When Cu2Ni7 (C2/m) (in the Pd7Cu2 lattice) is calculated with r2SCAN meta-GGA, the mean density of states in a window of roughly ±0.2 eV centred on EF is 1.067 states/eV per atom, the spin polarisation near the Fermi level is -69.14 % and the largest local spin magnetic moment μ_spin is 0.914 μB.

When YMg5 (Cmmm) is calculated with HSE06 hybrid DFT, the theoretical band gap Eg is 0.00 eV.

When WSc6O12 (R-3) ((0001) plane strained biaxially by +2.4%) is calculated with HSE06 hybrid DFT, the theoretical band gap Eg is 4.66 eV.

We ran SevenNet-l3i5 (machine-learned potential) on RuY2LiO6 (C2/m) (remark: without LO-TO splitting) and found that its top zone-centre optical mode is 667 cm^-1.

We ran DFT (PBEsol) on ordered InAu2Sb0.5As0.5 (I4/mmm) and found that its average volume per atom is 21.5 A^3/atom.

We ran LDA+SOC on MoTaNb2 (Fm-3m) (in the Nb2WMo lattice) and found that its mean density of states in a window of roughly ±0.2 eV centred on EF is 1.011 states/eV per atom and its mean Fermi speed is 6.107 10⁵ m/s.

When MoCrC2 (P-6m2) is calculated with MACE-MPA-0 (machine-learned potential), the lowest zone-center optical phonon frequency (negative if imaginary) is 184.2 cm^-1.

We ran OFR2 on Al5Co4Ti (P4/mmm) and found that its mean density of states in a window of roughly ±0.2 eV centred on EF is 0.441 states/eV per atom.